Relaxed structures from a DFT study of interstitial O near the interface of amorphous HfO2 on amorphous InGa3Zn2O8

They can include metastable forms and reference structures, such as a clean host or a free molecule. Learned potentials proposed many of the starting structures, and made any amorphous part.

A periodic cell (Ga30Hf40In10O161Zn20), relaxed in r2SCAN:
261
Lattice="11 0 0 0 11 0 0 0 25.96" pbc="T T T"
O 6.272 8.404 0.021
Ga 0.884 4.836 0.209
O 0.597 1.298 0.344
Ga 1.821 9.374 0.559
O 4.258 10.971 0.645
Zn 4.613 1.891 0.843
O 4.499 5.791 0.777
O 10.3 5.868 0.947
O 0.423 8.171 0.877
O 3.44 8.463 0.921
In 9.714 2.438 1.074
O 7.8 9.873 1.298
Zn 7.424 0.677 1.725
O 1.822 5.55 1.678
O 7.171 5.815 1.73
Zn 7.069 7.959 1.784
In 9.881 9.751 1.807
O 1.106 10.392 1.961
Ga 1.369 1.293 2.107
O 3.098 2.015 2.134
Ga 4.492 9.786 2.105
O 7.028 2.478 2.231
Zn 5.601 4.742 2.18
O 0.628 3.044 2.332
Ga 0.52 6.815 2.276
O 5.59 2.776 2.354
O 8.989 7.742 2.359
O 9.462 0.832 2.462
Ga 8.906 5.707 2.541
In 3.44 6.789 2.526
Zn 2.56 3.816 2.742
O 9.194 3.841 2.661
O 5.81 0.029 2.937
O 5.222 8.075 2.892
O 1.735 7.919 3.129
O 4.097 4.918 3.44
O 3.4 10.22 3.524
Zn 4.143 1.122 3.62
O 10.615 5.916 3.612
Ga -0.001 4.075 3.783
Ga 1.578 9.705 3.76
Zn 8.007 2.906 3.927
O 10.335 9.603 3.967
O 1.188 0.771 4.089
O 8.172 6.067 4.322
In 10.125 0.709 4.534
In 9.106 7.936 4.518
Ga 6.759 10.68 4.452
O 1.743 4.169 4.608
Ga 5.505 7.943 4.732
O 7.143 8.919 4.7
O 3.337 6.84 4.943
O 8.067 0.953 4.968
O 10.104 2.964 5.011
O 6.676 3.584 5.1
O 3.731 2.04 5.213
Ga 3.284 5.007 5.212
Ga 7.186 5.236 5.58
O 1.623 9.336 5.614
O 5.854 6.467 5.72
O 5.873 0.262 5.954
In 1.958 1.339 5.985
Zn 5.11 2.955 6.13
Ga 2.731 8.02 6.154
O 4.559 8.709 6.318
O 9.736 7.926 6.495
O 10.823 0.336 6.579
Zn 0.032 9.328 6.721
Ga 7.449 1.103 6.787
Ga 10.426 3.414 6.775
O 4.037 4.517 6.849
Ga 4.731 10.404 7.083
O 1.047 2.688 7.292
O 7.909 5.22 7.302
O 10.508 5.155 7.299
O 3.035 0.068 7.381
Zn 5.619 7.253 7.424
O 6.305 2.333 7.568
O 9.086 2.329 7.58
Ga 9.103 6.634 7.642
O 1.995 7.462 7.745
O 8.311 10.765 7.802
Ga 9.926 0.646 8.218
O 7.379 7.662 8.232
Zn 0.903 5.89 8.287
O 5.766 10.415 8.588
In 7.679 3.613 8.678
O 0.389 9.84 8.681
Ga 4.179 4.665 8.777
O 4.521 6.667 8.89
Ga 7.429 9.431 8.858
Ga 2.196 10.368 8.88
Zn 1.74 2.671 9.014
Zn 5.446 1.54 9.166
O 3.745 2.868 9.153
O 10.191 6.912 9.226
Ga 2.831 7.405 9.463
O 5.986 4.626 9.583
O 2.351 5.47 9.6
O 3.447 9.197 9.565
O 1.932 0.796 9.964
Ga 10.712 8.706 10.028
O 9.903 1.02 10.052
O 7.163 2.048 10.082
O 8.933 9.339 10.136
In 6.309 6.647 10.182
O 8.849 4.169 10.45
O 6.408 8.847 10.482
O 1.33 7.846 10.616
Ga 9.541 5.879 10.69
Ga 4.846 9.897 10.677
O 4.828 0.716 10.776
O 1.115 3.157 10.76
Ga 8.293 0.931 11.012
Zn 0.487 0.457 11.151
In 3.301 2.011 11.201
O 8.129 6.866 11.186
Ga 1.833 4.819 11.413
Zn 7.204 3.47 11.545
O 3.53 4.039 11.688
O 10.964 5.336 11.695
Ga 7.937 8.811 11.689
O 5.067 6.697 11.865
O 0.079 9.618 11.862
In 10.257 3.147 12.016
O 7.675 10.685 12.214
O 4.496 9.377 12.389
O 8.336 2.105 12.501
Ga 4.726 5.074 12.524
Ga 1.131 8.054 12.504
O 10.972 1.3 12.83
O 2.101 6.334 12.825
O 2.801 0.951 12.922
O 6.228 4.133 12.973
Zn 5.679 8.069 13.191
O 1.281 3.735 13.335
O 10.58 7.421 13.412
O 7.582 8.252 13.384
Zn 10.361 10.415 13.47
Zn 3.447 10.235 13.639
O 9.702 4.2 13.81
Hf 0.24 5.529 13.875
Hf 7.406 0.809 14.085
Hf 1.558 1.956 14.101
O 2.102 8.629 14.066
O 4.292 5.249 14.373
Zn 8.917 7.471 14.535
O 5.721 2.027 14.701
Hf 3.172 6.93 14.709
O 8.911 10.675 14.735
Hf 5.73 4.019 15.041
O 4.912 7.95 14.97
O 0.519 10.787 15.055
O 8.463 2.137 15.336
O 6.116 10.617 15.269
O 1.655 5.676 15.366
O 3.03 2.45 15.5
O 3.293 10.586 15.533
O 7.321 5.064 15.591
O 10.067 5.955 15.619
O 0.4 2.187 15.764
Hf 9.127 4.09 15.807
Hf 9.934 0.847 16.106
Hf 4.599 0.991 16.113
O 7.949 7.883 16.158
Hf 1.56 9.463 16.156
Hf 6.163 8.863 16.422
O 2.697 7.674 16.602
O 10.99 8.11 16.708
O 5.402 3.934 17.026
O 10.956 4.117 17.056
Hf 0.683 6.208 17.082
Hf 1.825 2.986 17.156
O 5.473 7.182 17.546
O 10.115 10.382 17.502
O 5.949 1.201 17.611
O 8.434 4.268 17.719
Hf 9.133 8.49 17.744
Hf 6.847 5.628 17.798
O 9.515 1.833 17.884
O 3.493 1.87 17.895
O 4.939 9.709 17.922
O 7.489 9.696 17.899
O 2.144 10.095 17.898
O 2.186 4.822 18.014
Hf 3.684 8.079 18.431
O 1.037 1.776 18.569
O 8.236 6.841 18.68
Hf 5.281 2.835 18.799
Hf 10.049 3.645 18.899
O 10.749 5.759 18.906
O 1.653 7.505 18.983
Hf 6.409 10.931 19.215
Hf 10.078 0.42 19.252
Hf 2.674 0.493 19.323
O 6.067 4.771 19.414
O 10.134 8.426 19.546
O 3.841 6.461 19.681
O 6.921 2.088 19.794
Hf 1.783 5.615 19.921
O 4.632 0.922 19.993
O 3.257 9.414 20.089
O 8.367 10.796 20.114
O 0.775 10.781 20.187
O 0.726 3.897 20.322
O 8.849 4.52 20.268
O 4.196 3.428 20.435
Hf 9.466 6.49 20.447
O 9.849 2.081 20.469
Hf 0.969 8.761 20.513
O 6.143 9.728 20.926
O 2.365 1.603 21.136
Hf 4.751 5.312 21.167
Hf 7.624 3.233 21.29
O 0.416 6.775 21.27
O 8.046 7.66 21.314
Hf 0.557 2.288 21.53
O 2.668 5.565 21.742
Hf 8.108 9.609 21.791
Hf 4.373 9.021 21.858
O 10.279 9.434 21.928
Hf 4.22 1.99 21.996
O 6.644 4.879 21.986
O 5.303 7.157 22.024
O 2.295 8.414 22.139
O 6.237 2.115 22.505
O 9.147 5.708 22.483
O 4.224 10.941 22.509
O 4.248 3.951 22.906
O 8.704 2.806 22.952
Hf 7.242 6.655 22.951
O 0.472 3.469 23.13
Hf 1.645 6.74 23.074
O 0.435 0.925 23.222
O 8.665 10.754 23.444
O 7.209 8.684 23.488
Hf 10.673 10.134 23.727
Hf 9.665 4.367 23.884
O 3.181 1.696 24.033
O 0.366 8.188 23.971
O 4.279 8.893 24.006
Hf 7.132 2.16 24.407
O 3.119 6.337 24.405
O 0.329 5.776 24.514
O 5.802 5.94 24.496
Hf 3.924 10.826 24.54
O 6.073 0.292 24.689
Hf 1.27 2.166 24.663
Hf 4.155 4.472 24.775
O 8.477 6.545 24.751
O 1.919 10.274 24.938
O 8.067 3.879 25.112
Hf 7.519 9.939 25.122
O 5.457 2.998 25.405
Hf 10.196 7.338 25.375
Hf 4.63 7.445 25.385
O 9.596 9.386 25.432
O 10.69 3.499 25.538
O 2.348 3.807 25.484
O 8.273 1.201 25.825
Zn 7.206 5.431 25.828

A periodic cell (Ga30Hf40In10O161Zn20, charge +2), relaxed in HSE06:
261
Lattice="11 0 0 0 11 0 0 0 25.96" pbc="T T T"
Ga 0.84 4.696 0.322
Ga 1.788 9.252 0.502
O 4.268 0.069 0.675
O 1.251 1.513 0.657
O 4.551 5.756 0.729
O 0.609 7.893 0.761
In 9.194 2.594 0.912
O 3.482 8.485 0.878
Zn 4.776 1.964 0.979
O 10.272 5.737 1.053
O 7.615 9.906 1.329
O 0.434 2.146 1.67
O 1.907 5.557 1.706
O 7.212 5.84 1.707
Zn 7.198 0.757 1.763
Zn 7.078 7.92 1.766
In 9.699 9.844 1.804
O 0.846 3.438 1.919
O 0.933 10.255 1.858
Zn 5.751 4.583 2.127
Ga 4.51 9.797 2.057
O 6.276 2.585 2.156
Ga 2.065 0.763 2.336
Ga 0.569 6.741 2.276
O 9.054 7.788 2.28
O 9.201 0.887 2.399
O 3.349 2.12 2.379
In 3.522 6.777 2.413
Ga 8.928 5.565 2.544
O 8.873 3.704 2.597
Zn 2.629 3.887 2.839
O 5.199 8.152 2.884
O 5.777 0.004 3.095
O 1.762 7.852 3.158
O 3.163 10.406 3.196
O 4.331 4.975 3.411
Zn 7.559 2.832 3.696
O 10.62 6.013 3.711
Ga 1.327 9.563 3.72
Zn 4.375 1.174 3.83
O 10.323 9.645 3.936
O 1.185 0.743 4.052
In 10.123 0.932 4.348
O 8.174 6.02 4.268
In 9.135 7.888 4.429
Ga 6.869 10.605 4.522
O 2.067 4.451 4.641
Ga 5.496 7.875 4.724
O 7.173 8.835 4.674
Ga 0.285 4.71 4.812
O 8.085 0.998 4.944
O 3.557 7.013 4.888
O 10.437 3.015 4.976
O 6.58 3.567 5.134
Ga 3.683 5.189 5.205
O 3.711 1.873 5.416
Ga 7.261 5.173 5.576
O 1.655 9.395 5.569
O 5.925 6.421 5.749
O 5.973 0.232 5.995
In 1.91 1.049 6.024
Ga 2.807 8.119 6.135
Zn 5.055 2.906 6.292
O 4.63 8.74 6.34
O 10.735 0.305 6.449
O 9.757 7.895 6.416
Zn 10.993 9.348 6.642
O 0.009 4.954 6.681
Ga 7.542 1.127 6.795
Ga 10.532 3.168 6.812
O 4.148 4.581 6.882
Ga 4.808 10.416 7.12
O 8.138 5.18 7.232
O 1.033 2.329 7.447
Zn 5.57 7.229 7.436
O 3.077 10.941 7.42
O 6.387 2.328 7.598
O 9.117 2.3 7.61
Ga 8.91 6.83 7.647
O 2.031 7.5 7.671
O 8.354 10.767 7.832
Zn 0.862 5.931 8.1
Ga 10.021 0.587 8.221
O 7.335 7.736 8.176
O 5.789 10.439 8.639
In 7.724 3.637 8.707
O 0.429 9.967 8.652
Ga 4.217 4.705 8.809
O 4.509 6.689 8.935
Ga 7.439 9.474 8.882
O 10.168 6.564 8.974
Ga 2.267 10.39 8.968
Zn 1.859 2.67 9.073
Zn 5.55 1.519 9.206
O 3.834 2.897 9.164
Ga 2.771 7.395 9.435
O 6.049 4.701 9.511
O 2.303 5.484 9.532
O 3.435 9.164 9.677
O 2.08 0.818 10.052
O 9.955 0.955 10.064
O 7.221 2.076 10.112
Ga 10.805 9.002 10.144
O 8.994 9.24 10.096
In 6.29 6.663 10.249
O 8.858 4.143 10.487
O 6.45 8.858 10.485
Ga 9.575 5.859 10.594
O 1.217 7.856 10.555
O 1.056 3.172 10.747
Ga 4.875 9.887 10.737
O 4.925 0.71 10.823
Ga 8.353 0.96 11.032
O 8.172 6.868 11.077
Zn 0.592 0.681 11.217
In 3.462 2.041 11.243
Ga 1.794 4.833 11.372
Zn 7.244 3.481 11.617
O 3.516 4.09 11.62
O 10.962 5.388 11.675
Ga 7.987 8.784 11.679
O 5.086 6.715 11.913
O 0.211 9.753 11.873
In 10.261 3.197 12.056
O 7.814 10.659 12.201
O 8.362 2.103 12.533
Ga 4.683 5.098 12.542
Ga 1.149 8.088 12.498
O 4.556 9.423 12.453
O 2.102 6.398 12.781
O 2.86 1.039 12.945
O 0.024 1.39 12.916
O 6.133 4.08 12.972
Zn 5.71 8.092 13.25
O 1.305 3.838 13.315
O 7.612 8.198 13.342
O 10.588 7.505 13.386
Zn 10.384 10.486 13.477
Zn 3.443 10.274 13.66
O 9.699 4.255 13.787
Hf 0.223 5.606 13.844
Hf 7.44 0.818 14.112
Hf 1.656 2.098 14.107
O 2.124 8.665 14.059
O 4.242 5.269 14.364
Zn 8.93 7.525 14.559
O 5.771 2.023 14.736
Hf 3.167 6.968 14.709
O 8.911 10.683 14.761
O 4.911 7.958 15.002
Hf 5.634 4.004 15.068
O 0.451 10.689 15.105
O 8.535 2.146 15.329
O 1.622 5.743 15.333
O 6.119 10.617 15.298
O 3.136 2.578 15.498
O 3.257 10.652 15.55
O 7.239 5.048 15.579
O 10.035 5.989 15.59
O 0.552 2.089 15.793
Hf 9.068 4.139 15.767
Hf 9.972 0.84 16.12
Hf 4.623 0.991 16.128
O 7.935 7.92 16.166
Hf 1.561 9.45 16.172
Hf 6.148 8.864 16.469
O 2.7 7.68 16.609
O 10.98 8.105 16.739
O 10.928 4.093 16.988
O 5.381 3.926 17.059
Hf 0.651 6.194 17.064
Hf 1.851 2.983 17.177
O 10.055 10.381 17.537
O 5.936 1.179 17.649
O 5.459 7.171 17.57
O 8.416 4.268 17.684
Hf 6.81 5.605 17.815
Hf 9.115 8.486 17.76
O 3.478 1.837 17.886
O 9.525 1.821 17.897
O 2.124 10.08 17.923
O 2.143 4.832 18.001
O 4.913 9.692 17.97
O 7.454 9.668 17.957
Hf 3.659 8.062 18.448
O 1.038 1.806 18.613
O 8.218 6.823 18.673
Hf 5.26 2.817 18.816
Hf 10.034 3.636 18.854
O 10.732 5.737 18.885
O 1.636 7.493 18.998
Hf 6.368 10.903 19.249
Hf 10.019 0.408 19.279
Hf 2.624 0.485 19.322
O 6.045 4.744 19.435
O 10.111 8.401 19.563
O 3.81 6.438 19.692
O 6.885 2.07 19.822
Hf 1.758 5.611 19.919
O 4.585 0.914 20.01
O 3.211 9.383 20.123
O 8.816 4.498 20.213
O 0.728 10.77 20.185
O 8.326 10.778 20.157
O 0.682 3.898 20.32
O 4.134 3.425 20.413
Hf 9.447 6.461 20.416
O 9.792 2.083 20.489
Hf 0.942 8.745 20.52
O 6.112 9.714 20.985
O 2.315 1.584 21.152
Hf 4.72 5.295 21.169
Hf 7.628 3.233 21.272
O 0.389 6.757 21.265
O 8.039 7.63 21.317
Hf 0.52 2.298 21.498
O 2.627 5.556 21.751
Hf 8.079 9.568 21.811
Hf 4.181 1.974 21.95
Hf 4.322 9.002 21.87
O 10.254 9.429 21.938
O 6.619 4.856 21.978
O 5.281 7.143 22.041
O 2.234 8.386 22.185
O 9.137 5.62 22.438
O 6.193 2.092 22.481
O 4.144 10.926 22.511
O 4.231 3.939 22.876
Hf 7.24 6.608 22.92
O 8.603 2.837 23.021
O 0.467 3.473 23.116
Hf 1.582 6.7 23.079
O 0.371 0.921 23.269
O 7.259 8.614 23.529
O 8.655 10.699 23.498
Hf 10.632 10.099 23.729
Hf 9.631 4.377 23.931
O 3.16 1.714 23.993
O 0.26 8.127 23.993
O 4.238 8.92 24.026
Hf 7.008 2.135 24.355
O 3.113 6.349 24.377
O 5.806 5.908 24.457
Hf 3.898 10.853 24.531
O 6.009 0.251 24.614
Hf 1.286 2.211 24.579
O 0.275 5.697 24.606
Hf 4.11 4.483 24.73
O 8.53 6.328 24.715
O 1.849 10.346 25.001
Hf 7.471 9.928 25.144
O 8.085 3.755 25.301
Hf 4.646 7.426 25.321
O 5.405 3.002 25.38
O 2.301 3.855 25.392
Hf 10.167 7.284 25.444
O 10.657 3.25 25.513
O 9.583 9.359 25.548
O 8.068 1.114 25.83
Zn 7.157 5.401 25.811
O 6.295 8.338 25.946

A periodic cell (Ga30Hf40In10O161Zn20, charge +2), relaxed in HSE06:
261
Lattice="11 0 0 0 11 0 0 0 25.96" pbc="T T T"
Ga 0.835 4.701 0.321
Ga 1.783 9.257 0.501
O 4.262 0.073 0.674
O 1.246 1.518 0.655
O 4.545 5.76 0.728
O 0.603 7.898 0.759
In 9.188 2.598 0.911
O 3.477 8.489 0.877
Zn 4.77 1.969 0.978
O 10.267 5.742 1.052
O 7.609 9.911 1.327
O 0.429 2.15 1.668
O 1.902 5.562 1.704
O 7.206 5.845 1.706
Zn 7.192 0.762 1.761
Zn 7.072 7.925 1.764
In 9.693 9.848 1.802
O 0.84 3.442 1.918
O 0.928 10.26 1.856
Zn 5.745 4.588 2.125
Ga 4.504 9.802 2.056
O 6.269 2.589 2.155
Ga 2.059 0.768 2.334
Ga 0.564 6.746 2.274
O 9.049 7.792 2.279
O 9.196 0.892 2.398
O 3.343 2.126 2.377
In 3.516 6.782 2.411
Ga 8.922 5.569 2.543
O 8.867 3.709 2.596
Zn 2.623 3.892 2.838
O 5.194 8.157 2.883
O 5.772 0.009 3.094
O 1.756 7.857 3.156
O 3.157 10.411 3.195
O 4.325 4.98 3.409
Zn 7.552 2.837 3.694
O 10.615 6.018 3.71
Ga 1.321 9.568 3.718
Zn 4.37 1.18 3.828
O 10.317 9.65 3.935
O 1.179 0.748 4.05
In 10.117 0.937 4.346
O 8.168 6.024 4.267
In 9.13 7.892 4.428
Ga 6.864 10.609 4.521
O 2.061 4.456 4.641
Ga 5.49 7.879 4.723
O 7.167 8.84 4.673
Ga 0.28 4.715 4.81
O 8.08 1.002 4.943
O 3.552 7.018 4.887
O 10.432 3.02 4.975
O 6.574 3.571 5.133
Ga 3.678 5.193 5.204
O 3.706 1.878 5.415
Ga 7.255 5.178 5.575
O 1.649 9.4 5.568
O 5.919 6.425 5.748
O 5.968 0.236 5.994
In 1.905 1.054 6.022
Ga 2.801 8.124 6.134
Zn 5.049 2.911 6.29
O 4.624 8.745 6.339
O 10.729 0.31 6.447
O 9.752 7.9 6.414
Zn 10.988 9.353 6.64
O 0.004 4.959 6.68
Ga 7.537 1.132 6.793
Ga 10.527 3.172 6.811
O 4.142 4.586 6.881
Ga 4.803 10.421 7.119
O 8.132 5.185 7.231
O 1.028 2.333 7.446
Zn 5.565 7.234 7.435
O 3.072 10.946 7.419
O 6.381 2.333 7.597
O 9.112 2.305 7.609
Ga 8.904 6.835 7.646
O 2.025 7.505 7.67
O 8.349 10.772 7.831
Zn 0.856 5.936 8.098
Ga 10.016 0.592 8.22
O 7.33 7.741 8.175
O 5.784 10.443 8.638
In 7.718 3.642 8.706
O 0.424 9.972 8.65
Ga 4.211 4.71 8.808
O 4.503 6.694 8.934
Ga 7.434 9.479 8.88
O 10.162 6.569 8.973
Ga 2.262 10.395 8.967
Zn 1.854 2.674 9.072
Zn 5.545 1.523 9.205
O 3.829 2.902 9.163
Ga 2.766 7.4 9.434
O 6.044 4.705 9.51
O 2.297 5.489 9.531
O 3.43 9.169 9.675
O 2.075 0.822 10.051
O 9.95 0.96 10.063
O 7.216 2.081 10.111
Ga 10.8 9.008 10.142
O 8.989 9.245 10.095
In 6.284 6.668 10.247
O 8.853 4.147 10.486
O 6.445 8.863 10.484
Ga 9.569 5.863 10.592
O 1.211 7.861 10.554
O 1.05 3.177 10.745
Ga 4.869 9.892 10.736
O 4.92 0.715 10.823
Ga 8.348 0.965 11.03
O 8.167 6.873 11.076
Zn 0.587 0.686 11.216
In 3.457 2.046 11.241
Ga 1.788 4.838 11.37
Zn 7.238 3.486 11.616
O 3.51 4.095 11.619
O 10.956 5.393 11.674
Ga 7.981 8.788 11.678
O 5.081 6.719 11.912
O 0.205 9.758 11.871
In 10.256 3.202 12.055
O 7.81 10.664 12.2
O 8.357 2.107 12.531
Ga 4.677 5.103 12.54
Ga 1.143 8.093 12.496
O 4.55 9.427 12.452
O 2.096 6.403 12.78
O 2.855 1.044 12.944
O 0.019 1.394 12.915
O 6.127 4.084 12.972
Zn 5.705 8.096 13.249
O 1.3 3.843 13.313
O 7.607 8.203 13.341
O 10.582 7.51 13.384
Zn 10.378 10.491 13.475
Zn 3.438 10.279 13.659
O 9.694 4.259 13.786
Hf 0.217 5.611 13.842
Hf 7.435 0.823 14.111
Hf 1.652 2.103 14.106
O 2.118 8.669 14.058
O 4.236 5.274 14.362
Zn 8.925 7.53 14.558
O 5.765 2.027 14.735
Hf 3.161 6.973 14.708
O 8.905 10.688 14.76
O 4.905 7.963 15.001
Hf 5.627 4.008 15.068
O 0.444 10.692 15.104
O 8.531 2.15 15.327
O 1.617 5.748 15.331
O 6.113 10.622 15.297
O 3.132 2.584 15.497
O 3.25 10.658 15.548
O 7.232 5.052 15.578
O 10.029 5.994 15.588
O 0.548 2.092 15.792
Hf 9.062 4.144 15.765
Hf 9.966 0.844 16.119
Hf 4.618 0.995 16.127
O 7.929 7.925 16.165
Hf 1.555 9.454 16.171
Hf 6.143 8.868 16.468
O 2.693 7.684 16.608
O 10.974 8.109 16.738
O 10.922 4.097 16.986
O 5.375 3.931 17.059
Hf 0.645 6.199 17.063
Hf 1.846 2.987 17.176
O 10.049 10.386 17.536
O 5.931 1.183 17.648
O 5.453 7.176 17.569
O 8.41 4.272 17.683
Hf 6.804 5.61 17.814
Hf 9.11 8.49 17.759
O 3.473 1.841 17.884
O 9.52 1.825 17.896
O 2.119 10.083 17.922
O 2.137 4.836 18
O 4.908 9.697 17.968
O 7.448 9.672 17.956
Hf 3.653 8.067 18.447
O 1.033 1.81 18.612
O 8.211 6.827 18.672
Hf 5.255 2.821 18.815
Hf 10.028 3.64 18.852
O 10.726 5.741 18.883
O 1.63 7.498 18.996
Hf 6.362 10.907 19.248
Hf 10.014 0.413 19.278
Hf 2.618 0.489 19.321
O 6.039 4.748 19.434
O 10.105 8.406 19.562
O 3.804 6.443 19.69
O 6.879 2.075 19.821
Hf 1.752 5.616 19.918
O 4.58 0.919 20.008
O 3.206 9.388 20.122
O 8.81 4.503 20.212
O 0.723 10.774 20.183
O 8.32 10.783 20.155
O 0.677 3.903 20.318
O 4.128 3.43 20.411
Hf 9.441 6.465 20.415
O 9.787 2.088 20.488
Hf 0.936 8.749 20.519
O 6.106 9.718 20.983
O 2.31 1.588 21.151
Hf 4.714 5.3 21.168
Hf 7.622 3.238 21.271
O 0.383 6.762 21.264
O 8.034 7.635 21.316
Hf 0.515 2.303 21.497
O 2.622 5.561 21.75
Hf 8.073 9.573 21.809
Hf 4.176 1.978 21.949
Hf 4.317 9.007 21.869
O 10.249 9.434 21.937
O 6.613 4.861 21.977
O 5.275 7.148 22.04
O 2.228 8.39 22.183
O 9.131 5.624 22.437
O 6.187 2.097 22.48
O 4.138 10.931 22.51
O 4.225 3.943 22.874
Hf 7.234 6.612 22.919
O 8.597 2.841 23.02
O 0.462 3.478 23.115
Hf 1.576 6.704 23.078
O 0.365 0.926 23.268
O 7.253 8.619 23.528
O 8.649 10.703 23.497
Hf 10.626 10.103 23.728
Hf 9.626 4.382 23.93
O 3.155 1.719 23.991
O 0.254 8.131 23.991
O 4.233 8.925 24.024
Hf 7.003 2.139 24.354
O 3.107 6.354 24.376
O 5.801 5.913 24.456
Hf 3.893 10.858 24.53
O 6.003 0.256 24.613
Hf 1.28 2.216 24.577
O 0.27 5.702 24.605
Hf 4.104 4.488 24.729
O 8.524 6.332 24.714
O 1.843 10.35 24.999
Hf 7.465 9.932 25.143
O 8.08 3.759 25.3
Hf 4.64 7.431 25.32
O 5.4 3.007 25.379
O 2.296 3.86 25.39
Hf 10.161 7.289 25.442
O 10.652 3.255 25.512
O 9.578 9.364 25.546
O 8.062 1.119 25.829
Zn 7.152 5.405 25.81
O 6.29 8.342 25.945
